{"formula": "NaLaVO4", "sg": "I4mm", "case": "+1.8% shear strain between [001] and [100]", "xc": "GGA-PBE", "magnetic moment [μB/atom]": 0.11}
{"formula": "Sc2AlGaO6", "sg": "R3, rhombohedral", "xc": "GGA-PBEsol", "V/N [A^3/atom]": 10.2}
{"formula": "tetragonal ZrOS", "sg": "P4/nmm, tetragonal", "case": "+0.75% biaxial strain in the (001) plane", "xc": "GGA-PBE", "remark": "without LO-TO splitting", "ω_max(Γ) [1/cm]": 539}
{"formula": "SnBr2", "sg": "P-3m1, trigonal", "xc": "rev-vdW-DF2", "V/N [A^3/atom]": 34.0}
{"formula": "TaWS3Se", "sg": "P3m1", "xc": "PBE+D3(BJ)", "formation energy [eV per atom]": -0.95}
{"formula": "Pb3TeO6", "sg": "Cmcm", "xc": "r2SCAN meta-GGA", "remark": "doubtful: it includes the strain energy of another functional's geometry", "formation energy [eV per atom]": -1.18}
{"formula": "V5CN4", "sg": "R-3m, rhombohedral", "case": "+2% biaxial strain in the (11-20) plane, other dimensions held", "xc": "PET-OMAD-S (machine-learned potential)", "strain energy per atom [meV per atom]": 13.94, "average in-plane stress (tensile positive) [GPa]": 12.46}
{"formula": "MgZn2O3", "sg": "P-3m1, trigonal", "case": "+3% biaxial strain in the (0001) plane", "xc": "PBE+D3(BJ)", "strain energy per atom [meV per atom]": 16.76, "average in-plane stress (tensile positive) [GPa]": 8.902}
{"formula": "Mo2Re2S5Se3", "sg": "Cm, monoclinic", "case": "+1.2% biaxial strain in the (100) plane", "xc": "PBE+D3(BJ)", "maximum first-shell bond length around selenium [angstrom]": 2.545, "strain component in the direction normal to (100) [%]": -0.743}
{"formula": "Cd2Zn2Se3Te", "sg": "Cm, monoclinic", "case": "-3% biaxial strain in the (001) plane", "xc": "Stillinger-Weber (force field)", "strain energy per atom [meV per atom]": 17.01, "average in-plane stress (tensile positive) [GPa]": -3.538}
{"formula": "BiSb3Te6", "sg": "Cm, monoclinic", "case": "-1% biaxial strain in the (001) plane", "xc": "PBE+D3(BJ)", "strain energy per atom [meV per atom]": 1.030, "average in-plane stress (tensile positive) [GPa]": -0.514}
{"formula": "Sc4HfZrO10", "sg": "Amm2", "case": "-1.5% biaxial strain in the (001) plane", "xc": "GGA-PBEsol", "strain energy per atom [meV per atom]": 5.992, "average in-plane stress (tensile positive) [GPa]": -4.592}
{"formula": "PdIrGe", "sg": "P63/mmc, hexagonal", "xc": "GGA-PBEsol", "a-axis length [angstrom]": 4.228, "c-axis lattice parameter [angstrom]": 5.543, "D_calc [g/cm^3]": 14.37, "average nearest-neighbour interatomic distance [angstrom]": 2.551}
{"formula": "wurtzite MgTe", "case": "+3% biaxial strain in the (10-10) plane", "xc": "HSE06@PBE", "computed smallest direct gap [eV]": 2.791, "measured": "unstrained MgTe (β, wurtzite, P63mc): band gap = 3.49 eV (direct)"}
{"formula": "Ga2B3P5", "sg": "Imm2, orthorhombic", "case": "+2.4% uniaxial strain along [001]", "xc": "PET-OMAD-S+D3(BJ) (machine-learned potential)", "V/N [A^3/atom]": 14.3}
{"formula": "NbSeTe", "sg": "P3m1, trigonal", "xc": "MS2", "density of states N(E) averaged over approximately EF ± 0.4 eV [states/eV per atom]": 0.736}
{"formula": "ordered Zr0.25Ti0.75O2", "sg": "Cm, monoclinic", "xc": "r2SCAN+D3(BJ)-ATM", "remark": "doubtful", "electron band mass [mₑ]": 2.20}
{"formula": "GaAl3O6", "sg": "R-3", "case": "R-3 order with 12% unlike pairs", "xc": "GGA-PBEsol", "relative energy vs. R3 ordering [meV per atom]": 1.464}
{"formula": "CoPtB", "sg": "Ima2", "xc": "GGA-PBEsol", "D_calc [g/cm^3]": 14.15, "average nearest-neighbour interatomic distance [angstrom]": 2.082, "a-axis length [angstrom]": 4.479, "b lattice parameter [angstrom]": 5.305, "c-axis lattice parameter [angstrom]": 5.233, "mean bond length between the Pt site and its 15 nearest neighbours [angstrom]": 2.625}
{"formula": "Ti2NbVO8", "sg": "Pmmm, orthorhombic", "case": "-1% biaxial strain in the (100) plane", "xc": "GGA-PBE", "density of states N(E) averaged over approximately EF ± 0.4 eV [states/eV per atom]": 0.412, "spin polarization near the Fermi level [%]": 65.48, "maximum local spin moment [μ_B]": 1.284}
{"formula": "La3AlC", "sg": "Pm-3m", "xc": "PET-MAD-S 1.6 (machine-learned potential)", "aggregate compressional wave velocity VP [km/s]": 4.727, "aggregate shear-wave velocity VS [km/s]": 2.780, "elastic-constant Debye temperature TD [K]": 303.1}
{"formula": "CuMg", "sg": "Pm-3m, cubic", "case": "+2.25% shear strain between [001] and [110]", "xc": "r2SCAN meta-GGA", "remark": "without LO-TO splitting", "ω_max(Γ) [1/cm]": 253}
{"formula": "KMo2O4", "sg": "Fd-3m, cubic", "xc": "MACE-MPA-0 (machine-learned potential)", "remark": "not the ground state; without LO-TO splitting", "ω_max(Γ) [1/cm]": 521}
{"formula": "TiWCu6", "sg": "Pmm2, orthorhombic", "xc": "PET-OMAD-S (machine-learned potential)", "lowest zone-center optical phonon frequency (negative if imaginary) [1/cm]": 92.67}